DFT results

## PtPdAu2 (P2/m), -0.75% uniaxial strain along [100]
PET-MAD-S 1.6 (machine-learned potential) results
atomic volume: 16.3 Å^3/atom

## Ni3Si (Pm-3m), -1% biaxial strain in the (001) plane
GGA-PBEsol results
minimum optical phonon frequency ω$_{min}$ at the Γ point (imaginary modes negative): 208.7 1/cm

## La$_{3}$C$_{2}$I (No. 164)
GGA-PBEsol results
calculated bandgap: 0.00 eV

## TaBi2SbO10 (P4mm), at 1.5 GPa
GGA-PBEsol results
atomic volume: 20.3 Å^3/atom

## YBaCuFeO$_{5}$ (No. 99), +3% uniaxial strain along [001]
LDA results
net magnetization: 0.46 Bohr magnetons per atom

## ordered Ge$_{2.5}$Si$_{0.5}$N$_{4}$ (No. 166), +2.25% biaxial strain in the (11-20) plane
GGA-PBE results
remark: doubtful
hole effective mass (harmonic mean over directions): 0.967 m_e
elastic strain energy: 15.89 meV per atom

## ReMoO$_{6}$ (No. 129), -1.5% biaxial strain in the (001) plane
GGA-PBE results
D(E) averaged from about 0.4 eV below to about 0.4 eV above E$_{F}$: 0.186 states/eV per atom
elastic strain energy: 8.874 meV per atom
average in-plane stress (tensile positive): -7.073 GPa

## CdSn5O6, sheet, on the lattice of MgSn5O6
HSE06@PBE results
remark: doubtful
electron affinity: 3.28 eV

## calcium ruthenium trioxide (No. 140)
GGA-PBEsol results
D(E) averaged from about 0.4 eV below to about 0.4 eV above E$_{F}$: 0.699 states/eV per atom
degree of spin polarisation around E$_{F}$: -9.33 %
maximum spin magnetic moment on a single atom: 0.241 μ_B

## Li$_{2}$SnMoO$_{6}$ (No. 148)
LDA results
minimum optical phonon frequency ω$_{min}$ at the Γ point (imaginary modes negative): 159.7 1/cm

## B$_{4}$N$_{3}$P (No. 38)
LDA+SOC results
calculated direct band gap: 0.967 eV

## TlNiO$_{2}$F$_{2}$ (No. 11)
PBE+U results
ΔE$_{f}$: -1.43 eV atom⁻¹

## CoAl$_{3}$ (No. 221), -2.4% uniaxial strain along [111]
WC results
remark: doubtful
average band velocity magnitude at E$_{F}$: 5.543 10⁵ m/s

## CaAl$_{2}$HfO$_{6}$ (No. 123)
r2SCAN+rVV10 results
ΔE$_{f}$: -3.26 eV atom⁻¹

## ordered In$_{0.75}$Ga$_{0.25}$Te (No. 156), +1% biaxial strain in the (0001) plane
PBE+D3(BJ) results
atomic volume: 34.4 Å^3/atom

## ordered Mg$_{0.75}$Zn$_{0.25}$O (No. 47), +2.25% shear strain between [001] and [100]
PBE+D3(BJ) results
average electron effective mass: 0.29 m_e

## Zn2PI (R3m)
GGA-PBEsol results
ΔE$_{f}$: -0.33 eV atom⁻¹

## Pb2ZrNbO6 (P4mm)
GGA-PBE results
remark: doubtful: it includes the strain energy of another functional's geometry
energy relative to the P4/mmm phase: -10.80 meV per atom

## CsLiH$_{4}$SO$_{5}$ (No. 8), +1.5% biaxial strain in the (001) plane
GGA-PBE results
longest Li–X distance (X = first-shell neighbor): 2.015 Å
out-of-plane strain normal to (001): -1.294 %

## Pb$_{2}$CoN$_{2}$ (No. 139)
GGA-PBEsol results
remark: not the ground state
atomic volume: 16.7 Å^3/atom

## WReSnSe6 (Cm), -1% biaxial strain in the (001) plane
PBE+D3(BJ) results
atomic volume: 21.1 Å^3/atom

## Co$_{6}$ZrSiGe$_{5}$ (No. 187), +0.5% uniaxial strain along [1-100]
GGA-PBEsol results
lattice parameter a: 4.996 Å
c-axis length: 7.649 Å
mass per unit volume: 8.421 g cm⁻³
average nearest-neighbor distance: 2.404 Å
minimum first-shell distance around Zr: 2.610 Å
longest Zr–X distance (X = first-shell neighbor): 3.162 Å

## cobalt(II) telluride (No. 194)
GGA-PBE results
remark: doubtful
D(E) averaged from about 0.2 eV below to about 0.2 eV above E$_{F}$: 0.919 states/eV per atom
average band velocity magnitude at E$_{F}$: 2.958 10⁵ m/s

## KInH$_{2}$O$_{2}$ (No. 38), at 6 GPa
GGA-PBE results
atomic volume: 13.3 Å^3/atom

## La2Cu2Cr3O10 (I4/mmm)
PBE+U results
maximum spin magnetic moment on a single atom: 2.820 μ_B

## InGaAlP3 (Imm2)
GGA-PBEsol results
calculated bandgap: 1.42 eV

## ordered AlP$_{0.5}$As$_{0.5}$ (No. 156)
GGA-PBEsol results
remark: without LO-TO splitting
highest phonon wavenumber at q = 0 (without LO–TO splitting): 412 1/cm

## MnFePtCo$_{5}$ (No. 47)
GGA-PBE results
atomic volume: 11.9 Å^3/atom

## TaZrN$_{2}$ (No. 187), on the lattice of HfZrN2
GGA-PBEsol results
D(E) averaged from about 0.2 eV below to about 0.2 eV above E$_{F}$: 0.452 states/eV per atom
polarization-averaged intraband plasma energy: 4.938 eV
ab-plane unscreened plasma frequency: 3.770 eV
ħω_p,c: 6.689 eV
direction-averaged ρλ: 9.632 10⁻¹⁶ Ω m²
ab-plane ρ × λ: 16.36 10⁻¹⁶ Ω m²

## Sr$_{4}$Ti$_{3}$O$_{10}$ (No. 139), +0.8% uniaxial strain along [100]
GGA-PBEsol results
average electron effective mass: 0.60 m_e

## fluorite-type CoSi2 (Fm-3m), -1.5% biaxial strain in the (111) plane, other dimensions held
SevenNet-l3i5 (machine-learned potential) results
minimum optical phonon frequency ω$_{min}$ at the Γ point (imaginary modes negative): 309.7 1/cm

## tin dioxide (No. 186)
r2SCAN+D3(BJ) results
mass per unit volume: 6.485 g cm⁻³
average nearest-neighbor distance: 2.094 Å
lattice parameter a: 3.206 Å
c-axis length: 8.670 Å
mean distance d$_{avg}$ of the 3 nearest atoms from the O site: 2.095 Å
expt.: SnO2 (tetragonal, P42/mnm): density 6.85 g/cm³ (298 K)